r²SCAN predicts that the (010) surface of Sr2Rh4PtB4 (space group Fmmm) (ending in half a plane of Sr2Pt over 2 B) has a surface energy of 1.32 J/m².
r2SCAN+rVV10 predicts that the (0001) face of Mn₃TeS₈ (space group R3̄m) (outermost layer 4 S, subsurface Mn₃Te) has a cleavage energy of 20.6 meV/Å² and a tensile surface stress averaged over directions of 0.1 N/m.
r2SCAN+rVV10 with HSE06 band edges predicts that bismuth-site praseodymium in BiSbTe₃ (space group P2/m) (growth conditions most conducive to defect formation) has a formation energy with Fermi level in mid gap of 0.60 eV.
r²SCAN gives germanium-site aluminum complexed with germanium-site aluminum in alpha-quartz germania a transition level above valence band (-1/-2) of 2.22 eV.
HSE06 gives a random alloy of AgInTeSe (space group I-42d) a calculated gap bowing of 0.29 eV.
HSE06 gives Mg vacancy in Mg3V2O8 (space group R-3m) a transition level above valence band (0/-2) of 1.40 eV and a transition level below conduction band (0/-2) of 3.58 eV.
HSE06 gives a randomly substituted solid solution of Bi₃SbGeTe₇ (space group P3̄m1) a calculated band gap of 0.86 eV.
r²SCAN gives the (001) face of La₃Ni₂Ge₄ (space group C2/m) (outermost layer Ge, subsurface La) a surface energy of 1.08 J/m².
r2SCAN with HSE06 band edges gives fluorine-site oxygen in YIrF₆ (space group R3̄) (remark: further charges may be stable) a unpaired electrons (charge 0) of 1 and a unpaired electrons (charge -1) of 0.00.
r²SCAN gives the indium–palladium anti-site defect pair in Pd₂In (space group Pnma) (charge: 0) an energy to exchange two nearby atoms of 1.32 eV.
r2SCAN+rVV10 gives the (102) surface of C14H14Cl2N4Pb (space group P2/c) (ending in H over H and CH2Cl, from the bulk band edges) an ionization energy of 5.63 eV.
r2SCAN+rVV10 with HSE06 band edges gives a tellurium monovacancy in ordered CuIn₀.₅Al₀.₅Te₂ (space group I4̄) (growth conditions most conducive to defect formation) a formation energy with Fermi level at valence band top (charge +2) of 2.32 eV, a formation energy with Fermi level at valence band top (charge 0) of 2.08 eV, a formation energy with Fermi level at valence band top (charge -1) of 3.34 eV and a formation energy with Fermi level at valence band top (charge -2) of 4.40 eV.